DFT results

With ωB97M(2) with measured sublimation enthalpies, we obtain for the reaction Ru(acac)3(g) + 9 Zn(C2H5)2(g) → Ru(s) + 9 Zn(g) + 45/2 C2H4(g) + 6 CO(g) + 21/2 H2(g) (acac: acetylacetonate) (remark: the same calculation in ωB97M-V missed its lab check) a ΔHr at 298 K of 26.08 eV.

Calculations on wurtzite GaN alloyed with Yb at 8.33% of the cation sites (zero stress, single Ga44Yb4N48 SQS, monodomain state) with r2SCAN+rVV10 (remark: not checked against measurements) yield a piezoelectric tensor component e33 of 1.08 C m⁻², a piezoelectric tensor component e31 of -0.50 C m⁻², a piezoelectric tensor component e15 of -0.30 C m⁻² and a substrate-clamped piezoelectric coefficient (e31,f) of -0.85 C m⁻².

Calculations on F_O in amorphous In-Ga-Zn-O (In:Ga:Zn = 1:2:1) (O site originally coordinated by two Ga (1.95, 1.98 Å), Zn (2.03 Å) and In (2.16 Å), EF at the CBM, referenced to ½F2 and ½O2) with HSE06 (relaxed in HSE06) (remark: a learned potential made the glass; not checked against measurements; one site in one model; includes a lasting rearrangement of the glass) yield an energy required to form the defect in charge state +1 of -0.77 eV.

With ωB97M-V//ωB97X-D3(BJ), we obtain for the SH⁺ + V + 2e⁻ fragmentation channel of gas-phase V(SH) under electron ionization (remark: not checked against measurements; a ground state's spin is unsure) a thermodynamic threshold energy at 0 K of 13.51 eV.

With r2SCAN+rVV10, we obtain for a wurtzite Al0.67Sc0.33N(0001) film sandwiched between two Al(001) electrodes under short-circuit boundary conditions (8 cation planes thick, ordered alloy with zigzag chains of the rarer cation, fcc Al strained to fit the film, abrupt single-domain model, at the interface that the polarization points away from) (remark: not checked against measurements; an electrode reconstructed) an area-normalised count of contacts from film scandium to electrode aluminum of 12.1 per nm², a length of the shortest contact between scandium in the film and aluminum in the electrode of 2.92 Å and a mean contact distance d(Sc_film–Al_electrode) of 3.10 Å.

With RPBE//rev-vdW-DF2, we obtain for CH3I* on Al/Sc-terminated Al3Sc(111) (remark: the same calculation in rev-vdW-DF2 missed its lab check) an adsorption energy E_ads (negative = bound) of -0.23 eV and an energy of formation from CH4(g), HI(g) and H2(g) of 0.51 eV.

With r2SCAN+rVV10, we obtain for monoclinic (P21/c) Hf0.5Zr0.5O2 with Dy on 12.5% of the cation sites and compensating vacancies on 3.12% of the O sites (stress-free, one quasi-random Hf14Zr14Dy4O62 cell) a mean Dy charge state from Bader partitioning, positive for electron loss of 2.20 e, a mean Hf charge state from Bader partitioning, positive for electron loss of 2.71 e, a mean Zr charge state from Bader partitioning, positive for electron loss of 2.68 e and a mean O charge state from Bader partitioning, positive for electron loss of -1.36 e.

With DFT (r2SCAN), we obtain for cubic Al2Au [Fm-3m] (C1 (fluorite) structure, fully relaxed tensile deformation in the [100] direction) (remark: not checked against measurements; approximate; only a few wavevectors were tested) an ideal strength (true stress, limited by elastic instability) of 11.6 GPa and a tensile engineering strain at first instability of 16.0 %.